DFT results

## antipolar orthorhombic (Pbca) Hf<sub>0.5</sub>Zr<sub>0.5</sub>O<sub>2</sub> with Y on 6.25% of cation sites, compensating vacancies on 1.56% and uncompensated vacancies on 1.56% of O sites, zero pressure, one Hf<sub>15</sub>Zr<sub>15</sub>Y<sub>2</sub>O<sub>62</sub> SQS
r2SCAN+rVV10 results
effective coordination number of Y: 5.9
mean bond length of Y: 2.246 Å
effective coordination number of Hf: 6.7
mean bond length of Hf: 2.131 Å
effective coordination number of Zr: 6.6
mean bond length of Zr: 2.146 Å

## the reaction Ir(CH2CHCHCH2)(Cp)* + H* → Ir(CH2CHCHCH2)* + CpH* on Ir(211)
harmonic transition-state theory on rev-vdW-DF2 results
remark: this method missed its lab check on barriers; the barrier may be far too high, as the path may not begin at the reactant's lowest pose; DFT didn't follow the whole path
log10 of the forward rate constant in s⁻¹ (200 °C, per site at unit coverages): -12.3
log10 of the forward rate constant in s⁻¹ (300 °C, per site at unit coverages): -7.8
log10 of the forward rate constant in s⁻¹ (400 °C, per site at unit coverages): -4.7
log10 of the backward rate constant in s⁻¹ (300 °C, per site at unit coverages): -20.4

## SiH<sub>4</sub>* → SiH<sub>3</sub>* + H* on F-precovered, Si-terminated tetragonal MoSi<sub>2</sub>(112) (14.5 F/nm²), surface cell area 1.24 nm²
optB88-vdW//rev-vdW-DF2 results
remark: the same calculation in rev-vdW-DF2 missed its lab check on clean surfaces' barriers; the surface itself rearranges; the layer rearranges into a higher form than its reference, and a lower one may exist; an adsorbed state may be short-lived; the layer has a lower arrangement that the search missed; the barrier may be too high, as the path starts above the reactants' lowest state; the saddle has no imaginary mode on a rigid slab; may include a further rebuilding of the surface
reverse activation barrier from the separately adsorbed products: 1.19 eV

## gas-phase reaction SrCp2 + NH3 → SrCp(NH2) + CpH
ωB97M-V//PBE0-D3(BJ) results
remark: not checked against measurements
reaction enthalpy at 298 K: 156.4 kJ/mol
Gibbs energy of reaction at 298 K and 1 bar: 147 kJ/mol
Gibbs energy of reaction at 500 K and 1 bar: 140 kJ/mol
Gibbs energy of reaction at 700 K and 1 bar: 133 kJ/mol

## interstitial H in amorphous In-Ga-Zn oxide (In:Ga:Zn = 4:1:1), mean over samples
DD-PBE0 results
remark: a learned potential made the glass; not checked against measurements
transition level below conduction band (+1/-1, between each charge's most stable site, counting only the hydride at -1): -0.77 eV

## β-silicon nitride, substitutional H on the N site, N 2c site on the threefold axis, +2 charge state, free-carrier scattering neglected, defect concentration 1 × 10²⁰ cm⁻³
PBEsol (partly with r2SCAN force constants) + T-matrix and Boltzmann transport results
remark: the same calculation in r2SCAN missed its lab check on dopants that give free carriers; the defect's scattering is probably a little low; this method makes the pure crystal's conductivity far too high; rough, as a distortion around the defect is nearly unstable
mean phonon-defect scattering rate from the force-constant change alone (2 THz): 1.4 ns⁻¹
mean phonon-defect scattering rate from the force-constant change alone (3 THz): 22 ns⁻¹
mean phonon-defect scattering rate from the force-constant change alone (4 THz): 59 ns⁻¹
mean phonon-defect scattering rate from the force-constant change alone (6 THz): 160 ns⁻¹
mean phonon-defect scattering rate from the force-constant change alone (8 THz): 120 ns⁻¹
mean phonon-defect scattering rate from the force-constant change alone (12 THz): 120 ns⁻¹

## Σ7 (321)[-111] symmetric tilt grain boundary in L12 Al3Sc
r²SCAN results
remark: not checked against measurements
grain boundary energy: 1.118 J/m²
excess volume per area: 0.48 Å

## VOBr<sub>2</sub>⁻ formation by electron attachment to gas-phase VOBr<sub>3</sub> with loss of a neutral bromine atom
B2GP-PLYP-D3(BJ)//ωB97X-D3(BJ) results
remark: not checked against measurements
thermochemical threshold energy at 0 K: 0.70 eV

## Al<sub>0.67</sub>Sc<sub>0.33</sub>N (wurtzite), Y content 8.33% of cation sites, (0001) film, -1% epitaxial strain, one Al<sub>28</sub>Sc<sub>16</sub>Y<sub>4</sub>N<sub>48</sub> SQS supercell
r2SCAN+rVV10 results
effective coordination number of N: 3.7
mean bond length of N: 1.963 Å

## a-In–Ga–Zn–O with cation ratio In:Ga:Zn = 3:1:2, O atom (bonded to 3 In and 1 Ga at 1.99 to 2.36 Å), melt-quench model no. 6, without defects
HSE06 on r2SCAN geometries results
remark: such values missed their lab check; a learned potential made the glass
quadrupole coupling C_Q of ¹⁷O: -3.43 MHz

## hydroxylated α-cristobalite SiO<sub>2</sub>(101) with 4.9 single silanols per nm², reaction O-Hf(MeCp)2(OMe)* + H2O → O-Hf(MeCp)2(OH)* + MeOH (co-reactant's ligand exchange; following O-H* + Hf(MeCp)2Me(OMe) → O-Hf(MeCp)2(OMe)* + CH4; the grafted Hf is bonded to one O of the surface), 1.63 nm² surface cell
ωB97M-V//r2SCAN+rVV10 results
remark: r2SCAN+rVV10 missed its lab check on barriers; a higher saddle may lie on the way
activation barrier (from the adsorbed state): 1.45 eV
transition-state energy (relative to the separated reactants): 0.77 eV
reverse barrier (from the adsorbed products): 0.86 eV

## reaction Ru(C2H5)Cp(CO)2* + H* → Ru(C2H5)(CO)2* + CpH* on Ru(10-15)
harmonic transition-state theory on RPBE//rev-vdW-DF2 results
remark: only an estimate, as no saddle converged
log10 of the forward rate constant in s⁻¹ (200 °C, per site at unit coverages): 0.3
log10 of the forward rate constant in s⁻¹ (300 °C, per site at unit coverages): 2.7
log10 of the forward rate constant in s⁻¹ (400 °C, per site at unit coverages): 4.4
log10 of the backward rate constant in s⁻¹ (300 °C, per site at unit coverages): -12.5

## adsorbate-free Cu(111), N atom (bonded to 2 H and C, and to Cu of the surface) of intact adsorbed BuNH2, adsorbed at an areal density of 1.14/nm²
PBEsol ΔSCF on r2SCAN+rVV10 geometries results
remark: not checked against measurements
core-level N 1s binding-energy shift (relative to N bonded to 2 H and C in gaseous BuNH2, after adding the adsorbate-free surface's work function): -0.13 eV

## dissociation of adsorbed HCO into CH* and O* on Al-terminated Al<sub>3</sub>Ta(110)
harmonic transition-state theory on r2SCAN+rVV10//rev-vdW-DF2 results
remark: the same calculation in rev-vdW-DF2 missed its lab check on barriers
log10 of the forward rate constant in s⁻¹ (200 °C): 12.2
log10 of the forward rate constant in s⁻¹ (300 °C): 12.4
log10 of the forward rate constant in s⁻¹ (400 °C): 12.5
log10 of the backward rate constant in s⁻¹ (300 °C, per site at unit coverages): -3.0

## gaseous Ga(NEt2)2, name: bis(diethylamido)gallium
binary-encounter-Bethe (BEB) theory on Hartree-Fock orbitals with an ωB97M-V threshold results
remark: not checked against measurements
electron-impact ionization rate coefficient (Maxwellian electrons, kT = 2 eV): 1e-15 m³/s
electron-impact ionization rate coefficient (Maxwellian electrons, kT = 3 eV): 6.4e-15 m³/s
electron-impact ionization rate coefficient (Maxwellian electrons, kT = 5 eV): 3.8e-14 m³/s
electron-impact ionization rate coefficient (Maxwellian electrons, kT = 10 eV): 1.9e-13 m³/s

## bare Al(110) following fluorine adsorption, 6.7 × 10¹⁴ cm⁻² F added, removal of one surface atom as AlF3(g), 0.90 nm² surface cell
r2SCAN+rVV10 results
remark: not checked against measurements; a rebuilt layer, which a real surface needn't reach; an upper bound
removal energy (at the easiest site found, with any ligands taken from the surface): 2.74 eV

## 0.5 ML O(3-fold hollow)/Mo(110)-(2×1), intact adsorbed SiH2I2, adsorbed at an areal density of 0.89/nm²
r2SCAN on r2SCAN+rVV10 geometries results
remark: at best metastable, as a reacted form is lower
work function with the adsorbate: 4.20 eV

## gas-phase dissociative electron attachment e⁻ + Fe(CO)3(SMe2) → Fe(CO)3⁻ + Me2S
r2SCAN-D4//ωB97X-D3(BJ) results
remark: not checked against measurements; a ground state's spin is unsure
thermochemical threshold energy at 0 K: -0.51 eV

## second intermediate in the aqueous cleavage of the Si-N bond of Si(NHSiH3)(OSiH3)(OH)-NHSiH3 (a cluster model of silicon oxynitride) by water (helped by H3PO4), 3 further explicit waters, etchant at 1 mol/L, associative path; at this point: adduct
ωB97M-V/SMD//B3LYP-D4 results
Si-N Wiberg bond order (bond to the leaving group): 0.37
intrinsic atomic orbital charge on the central Si: 1.80 e
intrinsic atomic orbital charge on the leaving N: -0.93 e

## O vacancy close to the Si(001)/Si<sub>2</sub>N<sub>2</sub>O interface, in a-Si<sub>2</sub>N<sub>2</sub>O 0.5 Å from interface 2, at a site bound to 2 Si, Fermi energy at the Si valence-band edge, against the isolated O<sub>2</sub> molecule
r²SCAN results
remark: one site in one model; not checked against measurements
formation energy (charge 0): 3.94 eV

## In<sub>0.5</sub>Al<sub>0.5</sub>As grown pseudomorphically on In<sub>0.5</sub>Ga<sub>0.5</sub>As(001), mean line of the regular In atoms inside the In0.5Al0.5As in a stack
HSE06 ΔSCF results
remark: one small model of the interface; the alloy is an ordered stand-in; includes this model's interface dipole
difference of the In 3d binding energy from that of gaseous InCl3 (the solid's counted from the valence band maximum of In0.5Ga0.5As, and the gas's from the vacuum level): -9.43 eV

## gaseous BF(OH2), name: aquafluoroboron
ωB97M-V without VV10//ωB97X-D3(BJ) results
dipole moment: 1.49 D

## gas-phase electron–CrOCl collision process yielding the CrCl⁺ fragment ion, a neutral O atom and 2 free electrons
ωB97M-V//ωB97X-D3(BJ) results
remark: not checked against measurements; unsure, as CCSD(T) disagrees
thermochemical threshold energy at 0 K: 12.84 eV

## gaseous TaHCl2, name: dichlorohydridotantalum
ωB97M-V//ωB97X-D3(BJ) results
ground-state spin multiplicity: 3

## gaseous SiH3(iPr-amd), name: (N,N'-diisopropylacetamidinato)silane
ωB97M-V//ωB97X-D3(BJ) results
remark: the ion is at best metastable
C 2p share of the extra electron's orbital in the relaxed anion: 44 %
N 2p share of the extra electron's orbital in the relaxed anion: 28 %
H 1s share of the extra electron's orbital in the relaxed anion: 10 %
C 2s share of the extra electron's orbital in the relaxed anion: 6 %
share of the extra electron's orbital in the relaxed anion that lies outside the free atoms' occupied shells: 9 %
root-mean-square radius of the extra electron's orbital in the relaxed anion: 2.0 Å

## gas-phase dissociation AcOEt → CH3C(O)OCH2 + CH3, parent molecule: ethyl acetate
r2SCAN-D4//ωB97X-D3(BJ) results
remark: not checked against measurements; a structure keeps a stray imaginary mode
bond dissociation energy at 0 K: 3.42 eV

## the gas-phase reaction HfCpCl3 + SiH(OSiH3)3 → Hf(Si(OSiH3)3)CpCl2 + HCl, second reactant: a molecular model of a hydride; surface modeled: silica
PW6B95-D3(BJ)//ωB97X-D3(BJ) results
remark: not checked against measurements
reaction enthalpy at 298 K: 185.8 kJ/mol

## non-crystalline InGaZnO<sub>4</sub>, O atom (bonded to 1 In and 2 Ga; 3.33 Å from the defect) at interstitial H (charge -1; as a hydroxyl; nearest metals Zn at 2.4 Å, Ga at 2.4 Å, Zn at 2.7 Å, In at 3.1 Å and In at 3.3 Å)
HSE06 on r2SCAN geometries results
remark: such values missed their lab check; a learned potential made the glass; metals trap two of the electrons, and in HSE06 such forms are almost never as stable as charge +1; includes a lasting rearrangement of the glass
quadrupole coupling C_Q of ¹⁷O: 5.07 MHz

## gas-phase reaction ZnEt2(NH3) → ZnEt2 + NH3
PBE0-D3(BJ) results
Zn-N distance to the leaving ligand in the reactant: 2.338 Å
total Wiberg-Mayer bond order to the leaving ligand: 0.10
relaxed force constant of the bond that breaks: 27 N/m
Bader charge on the leaving ligand in the reactant: 0.07 e
electronic dissociation energy to unrelaxed fragments: 51 kJ/mol

## asymmetric 48.2° grain boundary (5 -7 1)/(-1 -1 1) (Σ15) in fluorite CoSi2
LAK + Landauer transport results
remark: the same calculation in r2SCAN missed its lab check on pure metals' clean boundaries
specific resistance: 2.13 fΩ m²
mean electron reflection probability (incident from the (5 -7 1) grain): 62.7 %
mean electron reflection probability (incident from the (-1 -1 1) grain): 63.8 %
Landauer conductance per area: 0.2968 ×10¹⁵ S/m²

## AsCl<sub>2</sub>⁻ formation by electron attachment to gas-phase AsCl<sub>2</sub>Br with loss of a neutral bromine atom
CCSD(T)//ωB97X-D3(BJ) results
remark: not checked against measurements; a ground state's spin is unsure
thermochemical threshold energy at 0 K: 0.74 eV

## reaction Ti(CH3CH(CH3)O)2* → Ti(CH3CH(CH3)O)* + CH3CH(CH3)O* on Al-terminated Al3Ti(110)
optB88-vdW//rev-vdW-DF2 results
remark: the same calculation in rev-vdW-DF2 missed its lab check; the program warned about an electronic state
activation barrier from the adsorbed reactant: 1.14 eV